When isopropoxodimethylaluminium adsorbed on clean Cu(111) (0.88 nm² cell) is calculated with transition-state theory on rev-vdW-DF2//r2SCAN+rVV10 (remark: this method missed its lab check on desorption), the Arrhenius activation energy of molecular desorption (250 °C) is 1.09 eV, the log10 of the rate constant of molecular desorption in s⁻¹ (150 °C) is 5.3, the log10 of the rate constant of molecular desorption in s⁻¹ (250 °C) is 7.8, the log10 of the rate constant of molecular desorption in s⁻¹ (350 °C) is 9.5 and the log10 of the rate constant of molecular desorption in s⁻¹ (450 °C) is 10.7.
When butylamine adsorbed on SiOCH model surface of methylated a-SiO2 (2.8 Si-CH3/nm², 1.4 OH/nm²) (1.45 nm² cell) is calculated with transition-state theory on optB88-vdW//r2SCAN+rVV10 (remark: not checked against measurements; one patch of a glass that a learned potential made; the slab may have a lower form), the Arrhenius activation energy of molecular desorption (250 °C) is 1.14 eV, the log10 of the rate constant of molecular desorption in s⁻¹ (150 °C) is 4.3, the log10 of the rate constant of molecular desorption in s⁻¹ (250 °C) is 6.9, the log10 of the rate constant of molecular desorption in s⁻¹ (350 °C) is 8.7 and the log10 of the rate constant of molecular desorption in s⁻¹ (450 °C) is 9.9.
When tetrakis(dimethylamido)zirconium adsorbed on a full inhibitor layer of acetylacetone (enol) (bound by Hacac → C5H7O2* + ½ H2; 3.4 per nm²), less one molecule per cell, on pristine TiN(100) (1.78 nm² cell) is calculated with transition-state theory on optB88-vdW//r2SCAN+rVV10 (remark: not checked against measurements; with estimated vibrations), the Arrhenius activation energy of molecular desorption (250 °C) is 0.78 eV, the log10 of the rate constant of molecular desorption in s⁻¹ (150 °C) is 9.6, the log10 of the rate constant of molecular desorption in s⁻¹ (250 °C) is 11.4 and the log10 of the rate constant of molecular desorption in s⁻¹ (350 °C) is 12.6.
When tetrakis(dimethylamido)hafnium adsorbed on a full inhibitor layer of bis(dimethylamino)dimethylsilane (bound by SiMe2(NMe2)2 → SiC4H12N* + C2H6N*; 1.3 per nm²), less one molecule per cell, on clean W(110) (1.48 nm² cell) is calculated with transition-state theory on rev-vdW-DF2//r2SCAN+rVV10 (remark: not checked against measurements; with estimated vibrations), the Arrhenius activation energy of molecular desorption (250 °C) is 2.04 eV, the log10 of the rate constant of molecular desorption in s⁻¹ (150 °C) is -0.6, the log10 of the rate constant of molecular desorption in s⁻¹ (250 °C) is 4.0 and the log10 of the rate constant of molecular desorption in s⁻¹ (350 °C) is 7.2.
When H2O adsorbed on a full inhibitor layer of hexafluoroacetylacetone (enol) (bound by Hhfac → C5HO2F6* + ½ H2; 2.5 per nm²) on clean Ru(0001) (1.57 nm² cell) is calculated with transition-state theory on optB88-vdW//r2SCAN+rVV10 (remark: r2SCAN+rVV10 missed its lab check on layers' densities and losses; includes a rearrangement of the surface), the Arrhenius activation energy of molecular desorption (250 °C) is 0.68 eV, the log10 of the rate constant of molecular desorption in s⁻¹ (150 °C) is 9.0, the log10 of the rate constant of molecular desorption in s⁻¹ (250 °C) is 10.5, the log10 of the rate constant of molecular desorption in s⁻¹ (350 °C) is 11.5 and the log10 of the rate constant of molecular desorption in s⁻¹ (450 °C) is 12.3.
We ran transition-state theory on HSE06-D3(BJ)//r2SCAN+rVV10 on PH3 adsorbed on amorphous HfO2 with 6.7 OH per nm² (1.19 nm² cell) (remark: not checked against measurements; one patch of a glass that a learned potential made) and found that its Arrhenius activation energy of molecular desorption (250 °C) is 0.58 eV, its log10 of the rate constant of molecular desorption in s⁻¹ (150 °C) is 7.9, its log10 of the rate constant of molecular desorption in s⁻¹ (250 °C) is 9.3, its log10 of the rate constant of molecular desorption in s⁻¹ (350 °C) is 10.2 and its log10 of the rate constant of molecular desorption in s⁻¹ (450 °C) is 10.8.
We ran transition-state theory on optB88-vdW//r2SCAN+rVV10 on tricarbonyl(2,3-dimethylbutadiene)ruthenium adsorbed on a full inhibitor layer of acetic acid (bound by AcOH + NH2* → C2H3O2* + NH3; 4.3 per nm²), less one molecule per cell, on amorphous Si3N4 with 4.3×10¹⁴ cm⁻² NH2 and 4.3×10¹⁴ cm⁻² NH (1.16 nm² cell) (remark: not checked against measurements; one patch of a glass that a learned potential made; the slab has a lower form; with estimated vibrations) and found that its Arrhenius activation energy of molecular desorption (250 °C) is 0.84 eV, its log10 of the rate constant of molecular desorption in s⁻¹ (150 °C) is 8.4, its log10 of the rate constant of molecular desorption in s⁻¹ (250 °C) is 10.4 and its log10 of the rate constant of molecular desorption in s⁻¹ (350 °C) is 11.6.
We ran transition-state theory on optB88-vdW//r2SCAN+rVV10 on MoOCl4 adsorbed on amorphous Al2O3 with 7.2 OH/nm² (1.11 nm² cell) (remark: not checked against measurements; includes a surface proton's move; one patch of a glass that a learned potential made; the slab has a lower form) and found that its Arrhenius activation energy of molecular desorption (250 °C) is 1.40 eV, its log10 of the rate constant of molecular desorption in s⁻¹ (150 °C) is 1.1, its log10 of the rate constant of molecular desorption in s⁻¹ (250 °C) is 4.3, its log10 of the rate constant of molecular desorption in s⁻¹ (350 °C) is 6.4 and its log10 of the rate constant of molecular desorption in s⁻¹ (450 °C) is 8.0.
When bis(ethylcyclopentadienyl)ruthenium adsorbed on a full inhibitor layer of butanethiol (bound by BuSH + OH* → C4H9S* + H2O; 3.0 per nm²) on hydroxylated monoclinic ZrO2(-111), with 4.5 bridging OH per nm² (1.33 nm² cell) is calculated with transition-state theory on rev-vdW-DF2//r2SCAN+rVV10 (remark: not checked against measurements; with estimated vibrations), the Arrhenius activation energy of molecular desorption (250 °C) is 0.64 eV, the log10 of the rate constant of molecular desorption in s⁻¹ (150 °C) is 10.6, the log10 of the rate constant of molecular desorption in s⁻¹ (250 °C) is 12.1 and the log10 of the rate constant of molecular desorption in s⁻¹ (350 °C) is 13.1.
We ran transition-state theory on rev-vdW-DF2//r2SCAN+rVV10 on bis(acetylacetonato)dioxomolybdenum adsorbed on a full inhibitor layer of (dimethylamino)trimethylsilane (bound by SiMe3(NMe2) → SiC5H14N* + ½ H2; 2.0 per nm²) on clean Mo(110) (1.54 nm² cell) (remark: not checked against measurements; the inhibitors move aside, over an unknown barrier; with estimated vibrations) and found that its Arrhenius activation energy of molecular desorption (250 °C) is 2.98 eV, its log10 of the rate constant of molecular desorption in s⁻¹ (150 °C) is -13.3, its log10 of the rate constant of molecular desorption in s⁻¹ (250 °C) is -6.5 and its log10 of the rate constant of molecular desorption in s⁻¹ (350 °C) is -1.9.
We ran transition-state theory on optB88-vdW//r2SCAN+rVV10 on bis(ethylcyclopentadienyl)ruthenium adsorbed on a full inhibitor layer of butylphosphonic acid (bound by BuPO3H2 + OH* → PC4H10O3* + H2O; 4.7 per nm²) on amorphous Ta2O5 with 4.7 OH/nm² (1.27 nm² cell) (remark: not checked against measurements; one patch of a glass that a learned potential made; the slab has a lower form; with estimated vibrations) and found that its Arrhenius activation energy of molecular desorption (250 °C) is 0.83 eV, its log10 of the rate constant of molecular desorption in s⁻¹ (150 °C) is 8.3, its log10 of the rate constant of molecular desorption in s⁻¹ (250 °C) is 10.2 and its log10 of the rate constant of molecular desorption in s⁻¹ (350 °C) is 11.5.